DFT results

r2SCAN-D4//ωB97X-D3(BJ) predicts that the gas-phase ion-pair formation e⁻ + Ti(NEt2)2 → Ti(NEt2)⁻ + NEt2⁺ (rearranged) + e⁻ (remark: not checked against measurements) has a thermochemical onset at 0 K of 8.27 eV.